Calculated properties

Q: What does ωB97M-V/SMD//B3LYP-D4 with no outer waters give for [Sr(HSO4)(H2O)7]⁺(aq) (square antiprismatic, singlet, ligand bound by 1 sulfuryl O, protonated at sulfuryl O; ligand, in any protonation state: sulfate)?
A: The Sr IAO atomic charge is 1.78 e, the intrinsic atomic orbital charge on the hydrogen sulfate ligand is -0.99 e, the mean IAO partial charge on the H₂O ligands is 0.03 e and the partial charge on the most positive H atom from intrinsic atomic orbital analysis is 0.432 e.